Computed values

formula & symmetry & system & theory & remark & mean electron mass [electron masses] \\
\hline
ScPS$_4$ & P$\bar{1}$, triclinic & 2D form, 2-layer slab & LDA & doubtful: the result may have an error that comes from the set-up or the analysis & 1.13 \\
Ga$_2$Sc$_3$AlN$_4$P$_2$ & Cm, monoclinic & - & PBEsol & - & 0.46 \\
gamma-Ag$_2$WO$_4$ & - & - & PBEsol & - & 0.57 \\
Ca$_2$Pb$_4$TeSe$_3$S$_2$ & Pmm2, orthorhombic & - & PBEsol & - & 0.20 \\
ilmenite-type MgGeO$_3$ & - & - & TM & - & 0.33 \\
Cd$_2$Hg$_2$ZnS$_5$ & Cm, monoclinic & - & r2SCAN & - & 0.11 \\
K2TaNbO6 & Imm2 & - & HSEsol & - & 0.47 \\
SrPb$_2$Te$_2$Se & C2/m, monoclinic & - & r2SCAN & - & 0.21 \\
Ag$_2$SnTe$_3$ & Cmc2$_1$, orthorhombic & - & r²SCAN+D3(BJ) & doubtful: the gap is so narrow that the bands may be inverted & 0.05 \\
Ba$_3$CaLa$_2$Nb$_2$O$_{12}$ & Pm, monoclinic & - & PBEsol & doubtful & 1.06 \\
LaBiO$_2$IBr & Imm2, orthorhombic & - & r²SCAN+rVV10 & - & 0.29 \\
K$_2$TeI$_3$Br & Fmm2, orthorhombic & - & PBEsol & - & 0.43 \\
SrLu$_2$F$_8$ & C2/m, monoclinic & - & r2SCAN & - & 0.63 \\
Li$_2$CaBr$_4$ & C2/m, monoclinic & - & r2SCAN & - & 0.39 \\
LaYbH$_2$O$_4$ & Pm, monoclinic & - & HSE06 & - & 0.51 \\
CsTl2H3F6 & C2/m & - & WC & - & 1.01 \\